* Sc2MnRu2Sn (C2/m): r²SCAN+rVV10 (remark: doubtful: it includes the strain energy of another functional's geometry) Sc2Ru3Sn–Sc2Mn3Sn mixing energy (P-3m1 endmembers as reference) -58.56 meV/atom